DFT results

TiCoP (space group Pnma); DFT (PBEsol); mean atomic volume 11.8 Å3/atom
Lu3ScNi2Ga2 (space group I4mm, tetragonal); SevenNet-0 (machine-learned potential); mean atomic volume 19.0 Å3/atom
Ca2Au3Al4Si2 (space group Cmmm, orthorhombic); MACE-MPA-0 (machine-learned potential); mean atomic volume 19.9 Å3/atom
Rh2ZnGe (space group Fm-3m, cubic); r2SCAN meta-GGA; mean atomic volume 13.5 Å3/atom
LaBiFe2O6 (space group R32, rhombohedral); MS-PBEl; mean atomic volume 12.3 Å3/atom
Cu2CdSnTe4 (space group Fmm2, orthorhombic); DFT (PBEsol); mean atomic volume 29.4 Å3/atom
TiNi5 (space group F-43m); r2SCAN+rVV10; mean atomic volume 11.3 Å3/atom
Li4SrBi2 (space group R-3m, rhombohedral); PET-MAD-S 1.6 (machine-learned potential); mean atomic volume 24.6 Å3/atom